Computed values

Task: estimate the transition-state theory on ωB97M-V//PBE0-D3(BJ) result for the gas-phase reaction Ta(NEt2)5 + H2O → Ta(NEt2)4(OH) + HNEt2 (remark: not checked against measurements; the reactants first form a complex; the barrier from the reactants' complex may be much higher).
Answer: log10(k′/s⁻¹), with k′ the pseudo-first-order rate constant at 100 Pa co-reactant and 200 °C 0.9, log10(k′/s⁻¹), with k′ the pseudo-first-order rate constant at 100 Pa co-reactant and 300 °C 1.0 and log10(k′/s⁻¹), with k′ the pseudo-first-order rate constant at 100 Pa co-reactant and 400 °C 1.1

Q: What does transition-state theory on r²SCAN-D4//PBE0-D3(BJ) give for the gas-phase reaction SiMeCl3 + HF → SiFCl3 + CH4 (remark: not checked against measurements; the barrier from the reactants' complex may be much higher)?
A: The log10(k′/s⁻¹), with k′ the pseudo-first-order rate constant at 100 Pa co-reactant and 200 °C is -14.3, the log10(k′/s⁻¹), with k′ the pseudo-first-order rate constant at 100 Pa co-reactant and 300 °C is -11.3 and the log10(k′/s⁻¹), with k′ the pseudo-first-order rate constant at 100 Pa co-reactant and 400 °C is -9.3.

Task: estimate the transition-state theory on ωB97M-V//PBE0-D3(BJ) result for the gas-phase reaction Si2Cl6 + NH3 → SiCl3(NH2) + SiHCl3 (remark: not checked against measurements; the barrier from the reactants' complex may be much higher).
Answer: log10(k′/s⁻¹), with k′ the pseudo-first-order rate constant at 100 Pa co-reactant and 200 °C -10.6, log10(k′/s⁻¹), with k′ the pseudo-first-order rate constant at 100 Pa co-reactant and 300 °C -8.2 and log10(k′/s⁻¹), with k′ the pseudo-first-order rate constant at 100 Pa co-reactant and 400 °C -6.5

Q: What does transition-state theory on ωB97M(2)//PBE0-D3(BJ) give for the gas-phase reaction Rh(allyl)3 + NH3 → Rh(allyl)2(NH2) + propene (remark: not checked against measurements; the barrier from the reactants' complex may be much higher)?
A: The log10(k′/s⁻¹), with k′ the pseudo-first-order rate constant at 100 Pa co-reactant and 200 °C is -14.8, the log10(k′/s⁻¹), with k′ the pseudo-first-order rate constant at 100 Pa co-reactant and 300 °C is -11.8 and the log10(k′/s⁻¹), with k′ the pseudo-first-order rate constant at 100 Pa co-reactant and 400 °C is -9.6.

Task: estimate the transition-state theory on ωB97M-V//PBE0-D3(BJ) result for the gas-phase reaction P(OEt)3 + H2O → P(OH)(OEt)2 + EtOH (remark: not checked against measurements; the barrier from the reactants' complex may be much higher).
Answer: log10(k′/s⁻¹), with k′ the pseudo-first-order rate constant at 100 Pa co-reactant and 200 °C -15.3, log10(k′/s⁻¹), with k′ the pseudo-first-order rate constant at 100 Pa co-reactant and 300 °C -12.3 and log10(k′/s⁻¹), with k′ the pseudo-first-order rate constant at 100 Pa co-reactant and 400 °C -10.2

Task: estimate the transition-state theory on ωB97M(2)//PBE0-D3(BJ) result for the gas-phase reaction Zn(NEtMe)2 + H2O → Zn(NEtMe)(OH) + HNEtMe (remark: not checked against measurements; the saddle lies below the separated products; the reactants first form a complex; the barrier from the reactants' complex may be much higher).
Answer: log10(k′/s⁻¹), with k′ the pseudo-first-order rate constant at 100 Pa co-reactant and 200 °C 4.6, log10(k′/s⁻¹), with k′ the pseudo-first-order rate constant at 100 Pa co-reactant and 300 °C 4.2 and log10(k′/s⁻¹), with k′ the pseudo-first-order rate constant at 100 Pa co-reactant and 400 °C 3.9

Q: What does transition-state theory on PBE0-D3(BJ) give for the gas-phase reaction AgCp + H2O → Ag(OH) + CpH (remark: not checked against measurements; the saddle lies below the separated products; the barrier from the reactants' complex may be much higher)?
A: The log10(k′/s⁻¹), with k′ the pseudo-first-order rate constant at 100 Pa co-reactant and 200 °C is -1.0, the log10(k′/s⁻¹), with k′ the pseudo-first-order rate constant at 100 Pa co-reactant and 300 °C is 0.4 and the log10(k′/s⁻¹), with k′ the pseudo-first-order rate constant at 100 Pa co-reactant and 400 °C is 0.7.

Task: estimate the transition-state theory on PBE0-D3(BJ) result for the gas-phase reaction VEt4 + H2O → VEt3(OH) + C2H6 (remark: not checked against measurements; the barrier from the reactants' complex may be much higher).
Answer: log10(k′/s⁻¹), with k′ the pseudo-first-order rate constant at 100 Pa co-reactant and 200 °C -1.8, log10(k′/s⁻¹), with k′ the pseudo-first-order rate constant at 100 Pa co-reactant and 300 °C -1.1 and log10(k′/s⁻¹), with k′ the pseudo-first-order rate constant at 100 Pa co-reactant and 400 °C -0.6

Task: estimate the transition-state theory on r²SCAN-D4//PBE0-D3(BJ) result for the gas-phase reaction Zn(OMe)2 + HF → ZnF(OMe) + MeOH (remark: not checked against measurements; the saddle lies below the separated products; the reactants first form a complex; the barrier from the reactants' complex may be much higher; at the collision or kT/h limit).
Answer: log10(k′/s⁻¹), with k′ the pseudo-first-order rate constant at 100 Pa co-reactant and 300 °C 6.9 and log10(k′/s⁻¹), with k′ the pseudo-first-order rate constant at 100 Pa co-reactant and 400 °C 6.9

Task: estimate the transition-state theory on PBE0-D3(BJ) result for the gas-phase reaction Fe(acac)3 + NH3 → Fe(NH2)(acac)2 + Hacac (acac: acetylacetonato) (remark: not checked against measurements; the saddle lies below the separated products; a ground state's spin is unsure; a lower saddle may have been missed; the barrier from the reactants' complex may be much higher).
Answer: log10(k′/s⁻¹), with k′ the pseudo-first-order rate constant at 100 Pa co-reactant and 200 °C -5.1, log10(k′/s⁻¹), with k′ the pseudo-first-order rate constant at 100 Pa co-reactant and 300 °C -3.8 and log10(k′/s⁻¹), with k′ the pseudo-first-order rate constant at 100 Pa co-reactant and 400 °C -2.9

Q: What does transition-state theory on ωB97M(2)//PBE0-D3(BJ) give for the gas-phase reaction Sn(tBu)(NMe2)3 + HF → SnF(NMe2)3 + isobutane (remark: not checked against measurements; the barrier from the reactants' complex may be much higher)?
A: The log10(k′/s⁻¹), with k′ the pseudo-first-order rate constant at 100 Pa co-reactant and 200 °C is -9.6, the log10(k′/s⁻¹), with k′ the pseudo-first-order rate constant at 100 Pa co-reactant and 300 °C is -7.5 and the log10(k′/s⁻¹), with k′ the pseudo-first-order rate constant at 100 Pa co-reactant and 400 °C is -6.0.

Task: estimate the transition-state theory on r²SCAN-D4//PBE0-D3(BJ) result for the gas-phase reaction MoCl4 + NH3 → MoCl3(NH2) + HCl (remark: not checked against measurements; the saddle lies below the separated products; the barrier from the reactants' complex may be much higher).
Answer: log10(k′/s⁻¹), with k′ the pseudo-first-order rate constant at 100 Pa co-reactant and 200 °C -2.4, log10(k′/s⁻¹), with k′ the pseudo-first-order rate constant at 100 Pa co-reactant and 300 °C -1.3 and log10(k′/s⁻¹), with k′ the pseudo-first-order rate constant at 100 Pa co-reactant and 400 °C -0.6

Task: estimate the transition-state theory on ωB97M-V result for the gas-phase reaction CoCp(C2H4)2 + NH3 → Co(NH2)(C2H4)2 + CpH (remark: not checked against measurements; spin-contaminated; the products need a change of spin; the barrier from the reactants' complex may be much higher).
Answer: log10(k′/s⁻¹), with k′ the pseudo-first-order rate constant at 100 Pa co-reactant and 200 °C -17.1, log10(k′/s⁻¹), with k′ the pseudo-first-order rate constant at 100 Pa co-reactant and 300 °C -13.4 and log10(k′/s⁻¹), with k′ the pseudo-first-order rate constant at 100 Pa co-reactant and 400 °C -10.9

Task: estimate the transition-state theory on PBE0-D3(BJ) result for the gas-phase reaction Rh(acnac)3 + H2 → RhH(acnac)2 + Hacnac (acnac: 4-methylamino-3-penten-2-onato) (remark: not checked against measurements; oxidative addition wasn't searched).
Answer: log10(k′/s⁻¹), with k′ the pseudo-first-order rate constant at 100 Pa co-reactant and 200 °C -14.9, log10(k′/s⁻¹), with k′ the pseudo-first-order rate constant at 100 Pa co-reactant and 300 °C -11.4 and log10(k′/s⁻¹), with k′ the pseudo-first-order rate constant at 100 Pa co-reactant and 400 °C -9.0

Task: estimate the transition-state theory on r²SCAN-D4//PBE0-D3(BJ) result for the gas-phase reaction Sb(NMe2)3 + NH3 → Sb(NH2)(NMe2)2 + HNMe2 (remark: not checked against measurements; the barrier from the reactants' complex may be much higher).
Answer: log10(k′/s⁻¹), with k′ the pseudo-first-order rate constant at 100 Pa co-reactant and 200 °C -4.6, log10(k′/s⁻¹), with k′ the pseudo-first-order rate constant at 100 Pa co-reactant and 300 °C -3.4 and log10(k′/s⁻¹), with k′ the pseudo-first-order rate constant at 100 Pa co-reactant and 400 °C -2.5

Task: estimate the transition-state theory on ωB97M-V//PBE0-D3(BJ) result for the gas-phase reaction SnEt4 + H2S → SnEt3(SH) + C2H6 (remark: not checked against measurements; the barrier from the reactants' complex may be much higher).
Answer: log10(k′/s⁻¹), with k′ the pseudo-first-order rate constant at 100 Pa co-reactant and 200 °C -13.1, log10(k′/s⁻¹), with k′ the pseudo-first-order rate constant at 100 Pa co-reactant and 300 °C -10.4 and log10(k′/s⁻¹), with k′ the pseudo-first-order rate constant at 100 Pa co-reactant and 400 °C -8.4

Q: What does transition-state theory on ωB97M-V//PBE0-D3(BJ) give for the gas-phase reaction SiH3(NSi2H6) + NH3 → SiH2(NH2)(NSi2H6) + H2 (NSi2H6: disilylamido) (remark: not checked against measurements; the barrier from the reactants' complex may be much higher)?
A: The log10(k′/s⁻¹), with k′ the pseudo-first-order rate constant at 100 Pa co-reactant and 200 °C is -13.6, the log10(k′/s⁻¹), with k′ the pseudo-first-order rate constant at 100 Pa co-reactant and 300 °C is -10.9 and the log10(k′/s⁻¹), with k′ the pseudo-first-order rate constant at 100 Pa co-reactant and 400 °C is -8.9.

Task: estimate the transition-state theory on ωB97M-V//PBE0-D3(BJ) result for the gas-phase reaction Ga(tBu)3 + HF → Ga(tBu)2F + isobutane (remark: not checked against measurements; the barrier from the reactants' complex may be much higher).
Answer: log10(k′/s⁻¹), with k′ the pseudo-first-order rate constant at 100 Pa co-reactant and 200 °C 1.7, log10(k′/s⁻¹), with k′ the pseudo-first-order rate constant at 100 Pa co-reactant and 300 °C 1.9 and log10(k′/s⁻¹), with k′ the pseudo-first-order rate constant at 100 Pa co-reactant and 400 °C 2.0

Task: estimate the transition-state theory on CCSD(T)//PBE0-D3(BJ) result for the gas-phase reaction Al(tBu)3 + H2O → Al(tBu)2(OH) + isobutane (remark: not checked against measurements; the reactants first form a complex; the barrier from the reactants' complex may be much higher).
Answer: log10(k′/s⁻¹), with k′ the pseudo-first-order rate constant at 100 Pa co-reactant and 200 °C 3.4, log10(k′/s⁻¹), with k′ the pseudo-first-order rate constant at 100 Pa co-reactant and 300 °C 3.2 and log10(k′/s⁻¹), with k′ the pseudo-first-order rate constant at 100 Pa co-reactant and 400 °C 3.1

Q: What does transition-state theory on r²SCAN-D4//PBE0-D3(BJ) give for the gas-phase reaction MoI4 + SiH4 → MoHI3 + SiH3I (remark: not checked against measurements; oxidative addition wasn't searched)?
A: The log10(k′/s⁻¹), with k′ the pseudo-first-order rate constant at 100 Pa co-reactant and 200 °C is -7.4, the log10(k′/s⁻¹), with k′ the pseudo-first-order rate constant at 100 Pa co-reactant and 300 °C is -5.5 and the log10(k′/s⁻¹), with k′ the pseudo-first-order rate constant at 100 Pa co-reactant and 400 °C is -4.2.

Q: What does transition-state theory on ωB97M-V//PBE0-D3(BJ) give for the gas-phase reaction Ir(iPr-amd)(CO)2 + NH3 → Ir(NH2)(CO)2 + HiPr-amd (iPr-amd: N,N'-diisopropylacetamidinato) (remark: not checked against measurements; the saddle lies below the separated products; the barrier from the reactants' complex may be much higher)?
A: The log10(k′/s⁻¹), with k′ the pseudo-first-order rate constant at 100 Pa co-reactant and 200 °C is -6.0, the log10(k′/s⁻¹), with k′ the pseudo-first-order rate constant at 100 Pa co-reactant and 300 °C is -3.4 and the log10(k′/s⁻¹), with k′ the pseudo-first-order rate constant at 100 Pa co-reactant and 400 °C is -1.5.

Q: What does transition-state theory on CCSD(T)//PBE0-D3(BJ) give for the gas-phase reaction SiH2Br2 + HF → SiH2FBr + HBr (remark: not checked against measurements; the barrier from the reactants' complex may be much higher)?
A: The log10(k′/s⁻¹), with k′ the pseudo-first-order rate constant at 100 Pa co-reactant and 200 °C is -8.9, the log10(k′/s⁻¹), with k′ the pseudo-first-order rate constant at 100 Pa co-reactant and 300 °C is -6.8 and the log10(k′/s⁻¹), with k′ the pseudo-first-order rate constant at 100 Pa co-reactant and 400 °C is -5.3.

Q: What does transition-state theory on r²SCAN-D4//PBE0-D3(BJ) give for the gas-phase reaction NiF2 + H2 → NiHF + HF (remark: not checked against measurements; the saddle lies below the separated products; oxidative addition wasn't searched)?
A: The log10(k′/s⁻¹), with k′ the pseudo-first-order rate constant at 100 Pa co-reactant and 200 °C is -2.4, the log10(k′/s⁻¹), with k′ the pseudo-first-order rate constant at 100 Pa co-reactant and 300 °C is -1.1 and the log10(k′/s⁻¹), with k′ the pseudo-first-order rate constant at 100 Pa co-reactant and 400 °C is -0.2.

Q: What does transition-state theory on CCSD(T)//PBE0-D3(BJ) give for the gas-phase reaction ZnH2 + H2O → ZnH(OH) + H2 (remark: not checked against measurements; the barrier from the reactants' complex may be much higher)?
A: The log10(k′/s⁻¹), with k′ the pseudo-first-order rate constant at 100 Pa co-reactant and 200 °C is -3.2, the log10(k′/s⁻¹), with k′ the pseudo-first-order rate constant at 100 Pa co-reactant and 300 °C is -1.8 and the log10(k′/s⁻¹), with k′ the pseudo-first-order rate constant at 100 Pa co-reactant and 400 °C is -0.9.